Cu3Nb2N3S (P1)
functional: r2SCAN+rVV10
density ρ: 6.97 g/cm^3
energy relative to competing phases: 85 meV atom⁻¹
cohesion energy: 5.49 eV/atom
DOS at the Fermi level: 0.23 per eV per atom

Au1 Cu1 Ni1 Se1 (P2<sub>1</sub>/m)
functional: r2SCAN+rVV10
density ρ: 10.77 g/cm^3
energy relative to competing phases: 61 meV atom⁻¹
cohesion energy: 4.04 eV/atom
DOS at the Fermi level: 0.43 per eV per atom

rock-salt ScAs (Fm-3m)
functional: MS2
density ρ: 4.89 g/cm^3
DOS at the Fermi level: 0.12 per eV per atom

Mn2VTe5 (P1)
functional: r2SCAN+rVV10
density ρ: 6.48 g/cm^3
energy relative to competing phases: 24 meV atom⁻¹
cohesion energy: 3.52 eV/atom
DOS at the Fermi level: 0.43 per eV per atom

iron(III) tantalate (FeTaO<sub>4</sub>) (I4<sub>1</sub>/a)
functional: DFT-r2SCAN
density ρ: 8.19 g/cm^3
energy relative to competing phases: 66 meV atom⁻¹
cohesion energy: 6.44 eV/atom

Mg2 O5 S1 (Pnma)
functional: r2SCAN+U+rVV10
density ρ: 3.01 g/cm^3

Mo2 N5 Y1 (P4/mmm)
functional: DFT-r2SCAN
density ρ: 5.24 g/cm^3
energy relative to competing phases: 236 meV atom⁻¹
cohesion energy: 5.54 eV/atom
DOS at the Fermi level: 0.10 per eV per atom

Ru3 Si1 (Pmma)
functional: DFT-r2SCAN
density ρ: 10.60 g/cm^3
energy relative to competing phases: 38 meV atom⁻¹
cohesion energy: 6.18 eV/atom
DOS at the Fermi level: 0.46 per eV per atom

alpha-nitrogen (Pa-3), non-spin-polarized
functional: DFT-r2SCAN
density ρ: 0.96 g/cm^3
cohesion energy: 4.80 eV/atom
expt.: N (solid, Pa-3): cohesive energy = 4.91 eV per atom (atomization enthalpy at 0 K); N2 (cubic, Pa-3): density = 1.03 g/cm³

Al1 Ca2 F13 Li9 N1 (I4/mmm)
functional: DFT-r2SCAN
density ρ: 2.95 g/cm^3
energy relative to competing phases: 58 meV atom⁻¹
cohesion energy: 4.71 eV/atom

Cu2RhTiO6 (Ibca)
functional: DFT-r2SCAN
density ρ: 5.97 g/cm^3
energy relative to competing phases: 76 meV atom⁻¹
cohesion energy: 5.01 eV/atom

Mg2O(CN2) (C2/m)
functional: r2SCAN+rVV10
density ρ: 2.89 g/cm^3
cohesion energy: 5.46 eV/atom

Cr2 O5 Sn1 (R-3m)
functional: r2SCAN+U+rVV10
density ρ: 5.59 g/cm^3
energy relative to competing phases: 288 meV atom⁻¹

Cu2FeF6 (Pnnn)
functional: r2SCAN+U
density ρ: 4.35 g/cm^3
energy relative to competing phases: 59 meV atom⁻¹

ScIr6Sn (Fm-3m)
functional: DFT-r2SCAN
density ρ: 17.94 g/cm^3
energy relative to competing phases: 121 meV atom⁻¹
cohesion energy: 6.56 eV/atom
DOS at the Fermi level: 0.88 per eV per atom

B2 Fe2 Th1 (Fddd)
functional: DFT-r2SCAN
density ρ: 9.54 g/cm^3
energy relative to competing phases: 80 meV atom⁻¹
cohesion energy: 5.79 eV/atom
DOS at the Fermi level: 0.35 per eV per atom